Cs3KAg2Sb2 [Pm] was studied in HSE06, where its mean electron mass equals 0.33 m_e. Within PBEsol, silver dicyanamide [Pnma, No. 62] (under biaxial strain of -3% in the (001) plane) (remark: doubtful) is found to have a mean electron mass of 0.76 m_e.